{"compound": "an NbOI2-type monolayer of TiOBr2", "system": "relaxed from a polar start", "method": "HSE06 on r²SCAN+rVV10 geometries", "remark": "not checked against measurements", "in-plane 2D polarization [pC/m]": 193, "effective charge of a metal atom over its polar displacement [e]": 8.9}